r²SCAN+U run on NaSr6Ni3O12 (space group R32) finished: atomic volume = 13.0 Å^3/atom
r2SCAN meta-GGA run on GaY4N5 (space group Pca21) finished: atomic volume = 14.1 Å^3/atom
r²SCAN+rVV10 run on SbAsSe4 (space group Cm) finished: atomic volume = 27.5 Å^3/atom
r²SCAN+U run on CrMnBaO6 (space group P21/c) finished: atomic volume = 15.0 Å^3/atom